[PBEsol] w-AlN, As_N defect, q = +1, 1 unpaired spin (remark: its small supercell probably lowers the symmetry; from a small supercell, whose images affect the defect strongly): d(As–Al) for the 2 closest Al atoms = 2.27 Å, separation between arsenic and its 3rd closest neighbouring aluminum atom = 2.27 Å, 4th shortest As–Al interatomic distance = 2.33 Å